Formula  Space group  Case  Theory  Remark  Result
Ga₂O₃ with an amorphous structure  -  Ga atom (neighbours O at 1.86, 1.86, 1.97 and 2.01 Å; nearest metal Ga at 2.66 Å; 1.8 Å from the defect) at an O vacancy holding one H (charge 0; as H on metal; the missing O was bonded to 3 Ga; nearest metals Ga at 1.2 Å, Ga at 1.8 Å, Ga at 2.5 Å, Ga at 3.1 Å and Ga at 3.2 Å)  HSE06 on r2SCAN geometries  a learned potential made the glass; this form is never the stable one in HSE06  s-orbital spin population in the atom's PAW sphere 0.022 electrons; on-site p spin magnetisation within the PAW radius 0.033 electrons; d component of the site-projected spin magnetisation (PAW sphere) 0.022 electrons
ordered In₀.₁₂₅Al₀.₈₇₅N  Cm  Siᵢ, an ordered alloy  G0W0@r2SCAN + r2SCAN relaxation energies  a lower state may be missing; not converged with the cell's size; an unsure finite-size correction; the host's gap may be too narrow; not checked against measurements  (2+/0) thermodynamic transition level above the valence band edge 3.57 eV
surface reaction BHN(C(CH₃)(NCH₃))(CH₃)(ads) → Me-amd(ads) + BH(ads) on Ni(111)  -  Me-amd: N,N'-dimethylacetamidinate  rev-vdW-DF2  not checked against measurements  energy change of the surface reaction, each species adsorbed on its own 0.54 eV
dissociative (e,2e) reaction of gas-phase YFCl₂ leading to neutral YCl₂ and the F⁺ ion  -  -  ωB97M-V//ωB97X-D3(BJ)  not checked against measurements  thermochemical threshold E_th(0 K) 24.26 eV
a-InGaO (In:Ga = 3:1)  -  In atom (neighbours O at 2.17, 2.19, 2.22, 2.23, 2.23, 2.41 and 2.44 Å; nearest metal In at 3.26 Å; 2.81 Å from the defect) at interstitial H (charge +1; as a hydroxyl; nearest metals In at 2.7 Å, In at 2.8 Å, In at 2.8 Å, Ga at 3.0 Å and In at 3.2 Å)  HSE06 on r2SCAN geometries  such values missed their lab check, which had only other elements; a learned potential made the glass; includes a lasting rearrangement of the glass; the sign means little, as η is near 1  ¹¹⁵In NMR quadrupolar coupling parameter C_Q -119 MHz; electric field gradient asymmetry parameter 0.87
4H-SiC  -  B_{Si}–B_{C}, 4H polytype, charge -1, spin 1/2, on the hexagonal site of Si and the quasi-cubic site of C, about Cs symmetry, nucleus: Si with 4 C at 1.89 to 1.92 Å, 3.05 Å from the atom with the most spin  HSE  -  Voronoi spin population of the atom 0.009 electrons; s-orbital spin population in the atom's PAW sphere 0.001 electrons; spin-up minus spin-down p occupation in the atom's PAW sphere 0.007 electrons; N_d↑ − N_d↓ in the atom's PAW sphere 0.001 electrons
Mg_Co in CoSi(100) (Co/Si-terminated, site depth 0.9 Å)  -  Mg relaxes off the site  rev-vdW-DF2  -  height of the magnesium atom over the uppermost atoms of the pristine surface 0.97 angstrom; off-center displacement of Mg 1.84 angstrom; minimum Mg–Si interatomic distance 2.55 angstrom; minimum Mg–Co interatomic distance 2.76 angstrom; Mg Bader charge 1.38 e; maximum host-atom displacement 0.35 angstrom
amorphous Si3N4 with 4.3 NH2 and 4.3 NH per nm²  -  dicarbonyl(cyclopentadienyl)(ethyl)ruthenium adsorbed on a full inhibitor layer of acetic acid (bound by AcOH + NH2* → C2H3O2* + NH3; 4.3 per nm²), less one molecule per cell,, 1.16 nm² cell, gas at 10 Pa  transition-state theory on ωB97M-V//r2SCAN+rVV10  not checked against measurements; one patch of a glass that a learned potential made; the slab has a lower form; with estimated vibrations  log10 θ_eq of the intact molecule at 250 °C, neglecting reactions -5.8